Computed values

Q: What does PBEsol+D3(BJ) give for trigonal MgZn2Se3 [P3m1]?
A: The orientationally averaged effective hole mass (harmonic average) is 0.278 mₑ.

Task: estimate the PBE+U result for H2CdTiO4 [Pm].
Answer: orientationally averaged effective hole mass (harmonic average) 1.138 mₑ

Q: What does DFT (PBEsol) give for Ba3Y2O5F2 [I4/mmm]?
A: The orientationally averaged effective hole mass (harmonic average) is 1.088 mₑ.

Task: estimate the mBJ result for rhombohedral ordered Mg0.5Zn0.5O [R-3m] (under biaxial strain of +2% in the (0001) plane) (remark: doubtful).
Answer: orientationally averaged effective hole mass (harmonic average) 1.540 mₑ

Task: estimate the DFT (r2SCAN) result for monoclinic K4AgAuBi2 [C2/m] (+1% biaxial strain in (100), no Poisson relaxation).
Answer: orientationally averaged effective hole mass (harmonic average) 1.219 mₑ, strain energy Es 0.739 meV per atom and half-trace of the in-plane stress tensor (compression negative) 0.345 GPa

Q: What does LDA (VWN) give for monoclinic CuBiBr2I2 [P2/m] (external pressure of 6 GPa) (remark: doubtful)?
A: The orientationally averaged effective hole mass (harmonic average) is 0.698 mₑ.

Task: estimate the DFT (PBEsol) result for orthorhombic Sc3Al2GaN6 [Pmm2].
Answer: orientationally averaged effective hole mass (harmonic average) 0.447 mₑ

Task: estimate the DFT (PBE) result for monoclinic Mg3Zn3W2N8 [Pm].
Answer: orientationally averaged effective hole mass (harmonic average) 1.389 mₑ

Q: What does DFT (PBEsol) give for orthorhombic ordered Hf0.25Ti0.75O2 [Cmmm] (under biaxial strain of +3% in the (100) plane)?
A: The orientationally averaged effective hole mass (harmonic average) is 2.340 mₑ, the strain energy Es is 31.59 meV per atom and the half-trace of the in-plane stress tensor (compression negative) is 14.91 GPa.

Q: What does rev-vdW-DF2 give for monoclinic Si2GeO6 [C2] (under biaxial strain of +2.4% in the (001) plane) (remark: doubtful)?
A: The orientationally averaged effective hole mass (harmonic average) is 3.201 mₑ.

Task: estimate the DFT (PBEsol) result for orthorhombic Sn3Hf3N8 [Imm2].
Answer: orientationally averaged effective hole mass (harmonic average) 0.615 mₑ

Task: estimate the DFT (PBEsol) result for monoclinic In2GaAl3N6 [Cm].
Answer: orientationally averaged effective hole mass (harmonic average) 1.334 mₑ